First-principles data

crystal & symmetry & theory & shear modulus [GPa] & Young's modulus [GPa] & Poisson ratio & density [g/cm³] & hydrostatic bulk modulus [GPa] & universal anisotropy index \\
\hline
ScPdPt$_{2}$ & P4/mmm & r2SCAN meta-GGA & 82.3 & 217 & 0.32 & 14.3 & 197 & 0.47 \\